First-principles data

Compound  Symmetry  Case  Functional  Remark  Result
HfZrO4  P21  Sb on Hf's site, an ordered alloy, in the growth that favours it most, with chemical potentials relative to the elements of -0.57 eV for Sb and -7.48 eV for Hf  r2SCAN with HSE06 band edges  not checked against measurements  formation energy (charge +1, Fermi level at VBM) -2.18 eV; formation energy (charge 0, Fermi level at VBM) 1.26 eV; formation energy (charge -1, Fermi level at VBM) 4.21 eV; formation energy for EF in the middle of the band gap 0.68 eV
trigonal lithium niobate  -  Ni interstitial (Ni_i), optimal growth conditions for doping, Ni at 0 eV on a chemical-potential scale where the pure element is 0  r2SCAN with HSE06 band edges  a lower state may be missing; not checked against measurements  formation energy (charge +4, Fermi level at VBM) -9.29 eV; formation energy (charge +3, Fermi level at VBM) -7.35 eV; formation energy (charge +2, Fermi level at VBM) -5.41 eV; formation energy (charge +1, Fermi level at VBM) -1.30 eV; formation energy (charge 0, Fermi level at VBM) 2.80 eV; formation energy for EF in the middle of the band gap -0.38 eV
4H-SiC  P63mc  interstitial Mg, in the growth that favours it most, with chemical potentials relative to the elements of -0.01 eV for Mg  r2SCAN with HSE06 band edges  a lower state may be missing; not checked against measurements  formation energy (charge +2, Fermi level at VBM) 2.03 eV; formation energy for EF in the middle of the band gap 5.17 eV
α-gallium oxide  R-3c, #167  substitutional B on the Ga site (B_Ga), under the most favourable growth conditions for the dopant, Δμ_B = -1.53 eV and Δμ_Ga = -0.17 eV relative to the elemental phases  r2SCAN with HSE06 band edges + a polaron self-interaction correction  not checked against measurements  formation energy (charge +1, Fermi level at VBM) 0.34 eV
magnesium aluminate spinel  Fd-3m, #227  substitutional H on the O site (H_O), under the most favourable growth conditions for the dopant, Δμ_H = -0.71 eV and Δμ_O = -5.61 eV relative to the elemental phases  r2SCAN with HSE06 band edges  not checked against measurements  formation energy (charge +1, Fermi level at VBM) -3.50 eV; formation energy (charge -1, Fermi level at VBM) 9.81 eV; formation energy for EF in the middle of the band gap 0.09 eV
YAG (Y3Al5O12)  Ia-3d  W on Y's site, with the pure elements as reservoirs  hybrid DFT (HSE06)  a hybrid suits this metal reservoir poorly; not checked against measurements  formation energy (charge -1, Fermi level at VBM) 14.38 eV
zincblende gallium arsenide  F-43m, #216  O interstitial (O_i), optimal growth conditions for doping, O at -2.88 eV on a chemical-potential scale where the pure element is 0  r2SCAN with HSE06 band edges  a lower state may be missing; not checked against measurements  formation energy (charge 0, Fermi level at VBM) 2.09 eV; formation energy (charge -2, Fermi level at VBM) 4.35 eV; formation energy for EF in the middle of the band gap 2.09 eV
hexagonal molybdenum disilicide  -  Li interstitial (Li_i), optimal growth conditions for doping, Li at -0.2 eV on a chemical-potential scale where the pure element is 0  r2SCAN with HSE06 band edges  an unsure finite-size correction; a lower state may be missing; not checked against measurements  formation energy (charge +1, Fermi level at VBM) 4.23 eV; formation energy for EF in the middle of the band gap 4.50 eV
B4C (boron carbide)  Cm, #8  Zn interstitial (Zn_i), optimal growth conditions for doping, Zn at 0 eV on a chemical-potential scale where the pure element is 0  r2SCAN with HSE06 band edges  a lower state may be missing; an unsure finite-size correction; not checked against measurements  formation energy (charge -3, Fermi level at VBM) 16.80 eV
beta-silicon nitride  -  O interstitial (O_i), optimal growth conditions for doping, O at -3.86 eV on a chemical-potential scale where the pure element is 0  r2SCAN with HSE06 band edges  a lower state may be missing; not checked against measurements  formation energy (charge +2, Fermi level at VBM) 5.57 eV; formation energy (charge +1, Fermi level at VBM) 5.44 eV; formation energy (charge 0, Fermi level at VBM) 5.55 eV; formation energy (charge -1, Fermi level at VBM) 7.93 eV; formation energy (charge -2, Fermi level at VBM) 10.65 eV; formation energy for EF in the middle of the band gap 4.89 eV
wurtzite beryllium oxide  -  P interstitial (P_i), optimal growth conditions for doping, P at 0 eV on a chemical-potential scale where the pure element is 0  r2SCAN with HSE06 band edges  a lower state may be missing; an unsure finite-size correction; not checked against measurements  formation energy (charge +4, Fermi level at VBM) -2.79 eV; formation energy (charge +2, Fermi level at VBM) 3.42 eV
anatase TiO2  I41/amd  W on Ti's site, in the growth that favours it most, with chemical potentials relative to the elements of 0 eV for W and -3.7 eV for Ti  r2SCAN with HSE06 band edges  not checked against measurements  formation energy (charge +2, Fermi level at VBM) -6.43 eV; formation energy for EF in the middle of the band gap -2.80 eV
Si2ON2  Cmc21  Co on Si's site, in the growth that favours it most, with chemical potentials relative to the elements of 0 eV for Co and -1.69 eV for Si  r2SCAN with HSE06 band edges  an unsure finite-size correction; not checked against measurements  formation energy (charge -3, Fermi level at VBM) 17.41 eV; formation energy (charge -4, Fermi level at VBM) 24.10 eV
zincblende cadmium sulfide  F-43m, #216  substitutional As on the S site (As_S), chemical potentials referenced to the elemental phases  hybrid DFT (HSE06)  an unsure finite-size correction; not checked against measurements  formation energy (charge +5, Fermi level at VBM) 1.18 eV
polar orthorhombic hafnium oxide  Pca21, #29  As interstitial (As_i), optimal growth conditions for doping, As at 0 eV on a chemical-potential scale where the pure element is 0  r2SCAN with HSE06 band edges  a lower state may be missing; an unsure finite-size correction; not checked against measurements  formation energy (charge +5, Fermi level at VBM) -5.42 eV; formation energy (charge +4, Fermi level at VBM) -3.04 eV
GeSi3  P-4m2, #115  substitutional Ba on the Ge site (Ba_Ge), ordered alloy, at the chemical-potential limit that minimizes the defect formation energy, μ_Ba = -1.87 eV and μ_Ge = 0 eV referenced to the elements  r2SCAN with HSE06 band edges  not converged with the cell's size; not checked against measurements  formation energy (charge 0, Fermi level at VBM) 5.23 eV; formation energy (charge -1, Fermi level at VBM) 5.83 eV; formation energy (charge -2, Fermi level at VBM) 6.79 eV; formation energy for EF in the middle of the band gap 5.23 eV